Calculated properties

Al substituting for Ru at the Σ7 (321)[-111] symmetric tilt grain boundary in CsCl-type RuAl, 1.0 solute atoms per nm² | r2SCAN (remark: not checked against measurements) | most-stable-site segregation energy, bulk RuAl same-site reference, negative when bound: -0.47 eV